Calculated properties

rev-vdW-DF2 run on an adlayer of NH on Si-terminated hexagonal MoSi2(10-11), 1.07 nm² cell (remark: not checked against measurements; the surface itself rearranges) finished: mean formation energy per adsorbate (13.1 per nm², against NH3(g) and H2(g)) = -0.46 eV, mean formation energy per adsorbate (15.9 per nm², against NH3(g) and H2(g)) = -0.38 eV
rev-vdW-DF2 run on CHC-covered Mo(110), surface cell area 1.12 nm² (remark: a forced packing, past saturation) finished: mean formation energy per adsorbate (8.0 per nm², against CH4(g) and H2(g)) = 1.94 eV